Computed values

In4AlP3As2 (space group R3m, no. 160)
functional: PET-OMat-S (machine-learned potential)
VRH shear modulus G: 30.26 GPa
VRH Young's modulus: 77.12 GPa
elastic modulus C11: 102.0 GPa
elastic modulus C12: 36.50 GPa
elastic modulus C13: 30.49 GPa
elastic modulus C33: 113.5 GPa